Calculated properties

| crystal | symmetry | system | functional | remark | result |
|---|---|---|---|---|---|
| V3W2Al | P4/mmm | (101) surface, 11.7 Å film | r2SCAN meta-GGA | - | average DOS within approximately ±0.2 eV of the Fermi level 0.865 states/eV per atom |
| MgHfAs2 | R-3m | - | GGA-PBEsol | - | average DOS within approximately ±0.2 eV of the Fermi level 0.196 states/eV per atom; average vF 6.277 10⁵ m/s; Hill shear modulus 45.42 GPa; E_Hill 115.6 GPa; single-crystal elastic constant C11 152.4 GPa; single-crystal elastic constant C12 44.29 GPa |
| ScAuAgGa | F4̄3m, #216 | (110)-oriented surface, 9.2 Å film | GGA-PBEsol | - | average DOS within approximately ±0.2 eV of the Fermi level 0.532 states/eV per atom |
| LaIr2PdAl4 | R-3m | (10-10) surface, 4.9 Å film | r2SCAN meta-GGA | doubtful | average DOS within approximately ±0.2 eV of the Fermi level 0.460 states/eV per atom |
| NbMo₂ | I4/mmm, #139 | (110)-oriented surface, 6.7 Å film | GGA-PBEsol | - | average DOS within approximately ±0.2 eV of the Fermi level 1.002 states/eV per atom |
| Cu₂SiSe₄ | I4̄2m, #121 | (101)-oriented surface, 4.7 Å film | HSE06 hybrid DFT | - | average DOS within approximately ±0.2 eV of the Fermi level 0.739 states/eV per atom |
| Ti₂MoAl | P4/mmm, #123 | (110)-oriented surface, 9.1 Å film | r²SCAN+SOC | - | average DOS within approximately ±0.2 eV of the Fermi level 0.994 states/eV per atom |
| Mg5Zr4 | I4/mmm | (101) surface, 7.6 Å film | r²SCAN+SOC | - | average DOS within approximately ±0.2 eV of the Fermi level 0.999 states/eV per atom |
| Co₅Si | P4/mmm, #123 | - | GGA-PBEsol | - | average DOS within approximately ±0.2 eV of the Fermi level 1.004 states/eV per atom; spin polarisation of the electronic states near the Fermi level -61.84 %; Hill shear modulus 107.2 GPa; E_Hill 279.8 GPa; single-crystal elastic constant C11 373.6 GPa; single-crystal elastic constant C12 114.1 GPa |
| ordered InP₀.₆As₀.₄ | R3̄m, #166 | - | r2SCAN meta-GGA | - | average DOS within approximately ±0.2 eV of the Fermi level 0.451 states/eV per atom |
| IrRhZnGa | F-43m | (110) surface, 6.3 Å film | r²SCAN+SOC | - | average DOS within approximately ±0.2 eV of the Fermi level 0.533 states/eV per atom |
| Ni2Si | P4/nmm | (100) surface, 5.1 Å film | r2SCAN meta-GGA | - | average DOS within approximately ±0.2 eV of the Fermi level 0.419 states/eV per atom |
| MgPtSn | P6̄2m, #189 | (101̄0)-oriented surface, 4.3 Å film | r²SCAN+D3(BJ) | doubtful | average DOS within approximately ±0.2 eV of the Fermi level 0.331 states/eV per atom |
| Ba₃Mg₂Zn | P4/mmm, #123 | (101)-oriented surface, 11.7 Å film | HSEsol | - | average DOS within approximately ±0.2 eV of the Fermi level 0.887 states/eV per atom |
| Sc₄PdAg₃ | P4/mmm, #123 | (110)-oriented surface, 9.4 Å film | r2SCAN meta-GGA | doubtful: the k-mesh, or the interpolation on it, may be too coarse | average DOS within approximately ±0.2 eV of the Fermi level 0.837 states/eV per atom |
| PdIn₂ | - | thin (111)-oriented layer, about 7 Å thick, with Cd for the outermost In | HSE06 hybrid DFT | doubtful | average DOS within approximately ±0.2 eV of the Fermi level 0.392 states/eV per atom |
| Au₄InGa₂ | R3̄m, #166 | (101̄1)-oriented surface, 10.9 Å film | HSE06 hybrid DFT | - | average DOS within approximately ±0.2 eV of the Fermi level 0.291 states/eV per atom |
| Ti2CoPd | P4/mmm | (110) surface, 7.9 Å film | r2SCAN meta-GGA | doubtful | average DOS within approximately ±0.2 eV of the Fermi level 0.823 states/eV per atom; spin polarisation of the electronic states near the Fermi level 13.18 %; highest spin magnetic moment among all atomic sites 1.437 μB |
| Sc2AuGa3 | P3m1 | - | r²SCAN-L | - | average DOS within approximately ±0.2 eV of the Fermi level 0.243 states/eV per atom |
| CaCu2As2 | P4/nmm | - | r2SCAN meta-GGA | - | average DOS within approximately ±0.2 eV of the Fermi level 0.277 states/eV per atom |
| Ti₆GaC | R3̄, #148 | (112̄0)-oriented surface, 7.7 Å film | r2SCAN meta-GGA | - | average DOS within approximately ±0.2 eV of the Fermi level 1.184 states/eV per atom |
| HgSb2 | I41/amd | (110) surface, 10.3 Å film | r²SCAN+SOC | doubtful | average DOS within approximately ±0.2 eV of the Fermi level 0.398 states/eV per atom |
| HfTiGe | I4/mmm | (001) surface, 7.4 Å film | GGA-PBEsol | - | average DOS within approximately ±0.2 eV of the Fermi level 1.095 states/eV per atom |
| WSnS₄ | C2/m, #12 | freestanding sheet, 4 layers | DFT-LDA | - | average DOS within approximately ±0.2 eV of the Fermi level 0.353 states/eV per atom |
| VMnCoSi | F4̄3m, #216 | (110)-oriented surface, 5.9 Å film | vdW-DF | - | average DOS within approximately ±0.2 eV of the Fermi level 0.836 states/eV per atom; spin polarisation of the electronic states near the Fermi level -8.47 %; highest spin magnetic moment among all atomic sites 0.770 μB |
| MgCu₂ | P6₃/mmc, #194 | (101̄0)-oriented surface, 4.3 Å film | r2SCAN meta-GGA | doubtful | average DOS within approximately ±0.2 eV of the Fermi level 0.381 states/eV per atom |
| Au₂Cu₃In | P6̄2m, #189 | (101̄0)-oriented surface, 4.2 Å film | GGA-PBEsol | doubtful | average DOS within approximately ±0.2 eV of the Fermi level 0.276 states/eV per atom |
| Sr₃NiAg | C2/m, #12 | - | SCAN+rVV10 | - | average DOS within approximately ±0.2 eV of the Fermi level 0.788 states/eV per atom |
| LaRhSi | P213 | (001) surface, 9.5 Å film | r²SCAN+D3(BJ)+SOC | - | average DOS within approximately ±0.2 eV of the Fermi level 0.704 states/eV per atom |
| La₄Y₄Sc | I4/mmm, #139 | (001)-oriented surface, 7.6 Å film | HSE06 hybrid DFT | - | average DOS within approximately ±0.2 eV of the Fermi level 1.503 states/eV per atom |
| UPb2 | Cmmm | (100) surface, 4.5 Å film | PBEsol+SOC | - | average DOS within approximately ±0.2 eV of the Fermi level 1.933 states/eV per atom; highest spin magnetic moment among all atomic sites 1.263 μB; largest absolute orbital contribution to an atom's magnetic moment 1.216 μB |
| TaWCo4 | P63mc | (10-10) surface, 12.1 Å film | GGA-PBEsol | - | average DOS within approximately ±0.2 eV of the Fermi level 1.412 states/eV per atom |